Calculated properties

We ran r2SCAN on rhodplumsite (Rh3Pb2S2) and found that its formation energy is -0.5 eV per atom. When tetragonal Cs-Cd-In compound Cs3CdIn8 in I-4m2 is calculated with r2SCAN+rVV10, the formation energy is -0.3 eV per atom. We ran r2SCAN on tetragonal TlTcO4 and found that its formation energy is -1.5 eV per atom. When K2Be3SiAs4 in C222 is calculated with r2SCAN, the formation energy is -0.5 eV per atom. When tetragonal lanthanum rhodium germanide (LaRhGe3) in I4mm is calculated with r2SCAN, the formation energy is -0.8 eV per atom. We ran r2SCAN on K3ScSi2O7 in P63/mmc and found that its formation energy is -2.9 eV per atom. When hexagonal dysprosium nickel arsenide (Dy2NiAs2) in P63/mmc is calculated with r2SCAN, the formation energy is -1.4 eV per atom. When monoclinic RbGeCl2F in P21/m is calculated with r2SCAN+rVV10, the formation energy is -1.9 eV per atom. We ran r2SCAN on ZnFeInO4 in R3m and found that its formation energy is -1.7 eV per atom. When orthorhombic ordered Ba0.9375Sr0.0625TiO3 in Imm2 is calculated with r2SCAN+rVV10, the formation energy is -3.5 eV per atom. When trigonal ordered Sc0.5Al0.5NbN2 in P-3m1 is calculated with r2SCAN+rVV10, the formation energy is -1.7 eV per atom. We ran PBEsol on Cs4(N3)3Br in Im-3 and found that its formation energy is -0.4 eV per atom. We ran r2SCAN+rVV10 on rhombohedral ZrSn(BO3)2 in R-3 and found that its formation energy is -2.7 eV per atom. We ran r2SCAN+rVV10 on orthorhombic potassium thallium bismuth sulfide (KTlBi2S4) in Imma and found that its formation energy is -0.7 eV per atom. When tetragonal thallium copper sulfide (TlCu2S2) in I4/mmm is calculated with r2SCAN, the formation energy is -0.4 eV per atom. We ran r2SCAN on hexagonal Ti2PN in P63/mmc and found that its formation energy is -1.6 eV per atom.